DFT results

## Fe2AsTe [P6_3/mmc]
PBEsol results
speed of sound (shear waves, polycrystal): 2.385 km/s
Debye temperature (elastic): 321.8 K

## Pb5GaMn6Zr [P-6m2]
PBEsol results
remark: not the ground state
speed of sound (shear waves, polycrystal): 2.364 km/s
Debye temperature (elastic): 301.7 K